NEt3 adsorbed on amorphous SiO2 with 4.1 OH per nm², coverage 0.69 per nm², intact by r2SCAN+rVV10 (remark: one small patch, and a learned potential made the glass; the surface is metastable, as it has a lower form; at best metastable, as a reacted form is lower in r2SCAN+rVV10) => shortest hydrogen bond (O-H···N, from the surface's H to the acceptor) 1.54 Å, largest change in C-N bond length on adsorption 0.017 Å, largest change in C-H bond length on adsorption -0.014 Å